We ran r2SCAN on GdMoO<sub>4</sub>Cl (space group #12) and found that its average Bader charge of Gd is 2.25 e, its average Bader charge of Mo is 2.77 e, its average Bader charge of O is -1.07 e and its average Bader charge of Cl is -0.73 e.
When TiNbSb (space group #62) is calculated with r2SCAN, the average Bader charge of Ti is 1.10 e, the average Bader charge of Nb is 0.30 e and the average Bader charge of Sb is -1.40 e.
We ran r2SCAN on CoNi3 (space group I4/mmm) and found that its average Bader charge of Co is 0.21 e and its average Bader charge of Ni is -0.07 e.
When LaNiIr<sub>2</sub>Al<sub>4</sub> (space group #166) is calculated with r2SCAN, the average Bader charge of La is 1.35 e, the average Bader charge of Ni is -0.85 e, the average Bader charge of Ir is -3.62 e and the average Bader charge of Al is 1.69 e.
We ran r2SCAN+rVV10 on CrPSeS<sub>3</sub> (space group #12) and found that its average Bader charge of Cr is 1.34 e, its average Bader charge of P is 1.29 e, its average Bader charge of Se is -0.37 e and its average Bader charge of S is -0.75 e.
When Ti2Rh5Si (space group Pbam) is calculated with r2SCAN, the average Bader charge of Ti is 1.56 e, the average Bader charge of Rh is -0.75 e and the average Bader charge of Si is 0.65 e.
We ran r2SCAN on TaRu3Ga2 (space group P4/mmm) and found that its average Bader charge of Ta is 1.42 e, its average Bader charge of Ru is -0.80 e and its average Bader charge of Ga is 0.49 e.
We ran r2SCAN on Y2MnPt4Al3 (space group P-4m2) and found that its average Bader charge of Y is 1.82 e, its average Bader charge of Mn is 0.68 e, its average Bader charge of Pt is -2.46 e and its average Bader charge of Al is 1.84 e.
When Ag2Ge2Nd (space group I4/mmm) is calculated with r2SCAN, the average Bader charge of Nd is 1.58 e, the average Bader charge of Ag is -0.25 e and the average Bader charge of Ge is -0.54 e.
We ran r2SCAN+rVV10 on Mn<sub>3</sub>TeS<sub>8</sub> (space group #166) and found that its average Bader charge of Mn is 1.33 e, its average Bader charge of Te is 1.38 e and its average Bader charge of S is -0.67 e.
We ran r2SCAN+U on Ce<sub>2</sub>Br<sub>2</sub>Cl<sub>3</sub> (space group #12) and found that its average Bader charge of Ce is 1.87 e, its average Bader charge of Br is -0.73 e and its average Bader charge of Cl is -0.76 e.
We ran r2SCAN on W<sub>2</sub>MoAl<sub>4</sub>Ge<sub>2</sub> (space group #5) and found that its average Bader charge of W is -1.28 e, its average Bader charge of Mo is -1.41 e, its average Bader charge of Al is 1.43 e and its average Bader charge of Ge is -0.87 e.
When Sc5Rh4Ir (space group P4/mmm) is calculated with r2SCAN, the average Bader charge of Sc is 1.59 e, the average Bader charge of Rh is -1.55 e and the average Bader charge of Ir is -1.74 e.
We ran r2SCAN on LaTa<sub>3</sub>O<sub>9</sub> (space group #62) and found that its average Bader charge of La is 2.26 e, its average Bader charge of Ta is 3.05 e and its average Bader charge of O is -1.27 e.
When CaLa<sub>2</sub>YCo (space group #123) is calculated with r2SCAN, the average Bader charge of Ca is 0.93 e, the average Bader charge of La is 0.47 e, the average Bader charge of Y is 0.35 e and the average Bader charge of Co is -2.12 e.
When Ni<sub>2</sub>AuSe<sub>4</sub> (space group #2) is calculated with r2SCAN, the average Bader charge of Ni is 0.44 e, the average Bader charge of Au is 0.15 e and the average Bader charge of Se is -0.26 e.
We ran r2SCAN on BaSrO<sub>2</sub> (space group #166) and found that its average Bader charge of Ba is 1.46 e, its average Bader charge of Sr is 1.55 e and its average Bader charge of O is -1.50 e.
We ran r2SCAN+rVV10 on KCuHfTe<sub>2</sub>S (space group #63) and found that its average Bader charge of K is 0.80 e, its average Bader charge of Cu is 0.31 e, its average Bader charge of Hf is 1.97 e, its average Bader charge of Te is -0.95 e and its average Bader charge of S is -1.18 e.
When HgI<sub>2</sub>Cl<sub>8</sub> (space group #15) is calculated with r2SCAN+rVV10, the average Bader charge of Hg is 0.93 e, the average Bader charge of I is 1.16 e and the average Bader charge of Cl is -0.41 e.
We ran r2SCAN+rVV10 on Ta<sub>2</sub>TeSe<sub>3</sub> (space group #187) and found that its average Bader charge of Ta is 1.55 e, its average Bader charge of Te is -0.58 e and its average Bader charge of Se is -0.84 e.
When Rb<sub>3</sub>Cu<sub>2</sub>InF<sub>9</sub> (space group #12) is calculated with r2SCAN+U, the average Bader charge of Rb is 0.90 e, the average Bader charge of Cu is 1.14 e, the average Bader charge of In is 2.15 e and the average Bader charge of F is -0.79 e.
We ran r2SCAN on ZrPd8Sn2 (space group C2/m) and found that its average Bader charge of Zr is 1.82 e, its average Bader charge of Pd is -0.42 e and its average Bader charge of Sn is 0.77 e.
We ran r2SCAN on Ti<sub>2</sub>PdZn<sub>5</sub> (space group #139) and found that its average Bader charge of Ti is 0.97 e, its average Bader charge of Pd is -0.67 e and its average Bader charge of Zn is -0.25 e.
When Zn<sub>2</sub>MnTeO<sub>6</sub> (space group #15) is calculated with r2SCAN+U, the average Bader charge of Zn is 1.36 e, the average Bader charge of Mn is 1.55 e, the average Bader charge of Te is 3.42 e and the average Bader charge of O is -1.28 e.
When KNaBeCl<sub>4</sub> (space group #11) is calculated with r2SCAN+rVV10, the average Bader charge of K is 0.87 e, the average Bader charge of Na is 0.89 e, the average Bader charge of Be is 1.72 e and the average Bader charge of Cl is -0.87 e.
We ran r2SCAN+U on Ba<sub>2</sub>CrHfO<sub>6</sub> (space group #139) and found that its average Bader charge of Ba is 1.57 e, its average Bader charge of Cr is 2.10 e, its average Bader charge of Hf is 2.64 e and its average Bader charge of O is -1.31 e.
We ran r2SCAN+rVV10 on RbHS3 (space group P21) and found that its average Bader charge of Rb is 0.83 e, its average Bader charge of H is 0.15 e and its average Bader charge of S is -0.33 e.
When Er<sub>2</sub>Mn<sub>3</sub>Si<sub>5</sub> (space group #128) is calculated with r2SCAN, the average Bader charge of Er is 1.54 e, the average Bader charge of Mn is 0.11 e and the average Bader charge of Si is -0.68 e.
We ran r2SCAN on SrBi<sub>4</sub>Ti<sub>4</sub>O<sub>15</sub> (space group #36) and found that its average Bader charge of Sr is 1.62 e, its average Bader charge of Bi is 1.99 e, its average Bader charge of Ti is 2.31 e and its average Bader charge of O is -1.26 e.
We ran r2SCAN on Y<sub>2</sub>Fe<sub>5</sub>Co<sub>12</sub> (space group #166) and found that its average Bader charge of Y is 1.70 e, its average Bader charge of Fe is 0.07 e and its average Bader charge of Co is -0.31 e.
We ran r2SCAN on Fe<sub>3</sub>CoP<sub>2</sub> (space group #26) and found that its average Bader charge of Fe is 0.35 e, its average Bader charge of Co is 0.37 e and its average Bader charge of P is -0.70 e.
When NbNi<sub>4</sub>Pt (space group #216) is calculated with r2SCAN, the average Bader charge of Nb is 1.52 e, the average Bader charge of Ni is -0.17 e and the average Bader charge of Pt is -0.86 e.